DFT results

When Rh2FeSn (I4/mmm) is measured, the saturation moment per atom is 0.76 μB (tetragonally distorted Heusler, from low-field study). According to hybrid DFT (HSE06), tetragonal Rh₂FeSn (I4/mmm) has a total magnetic moment per atom of 1.07 Bohr magnetons per atom.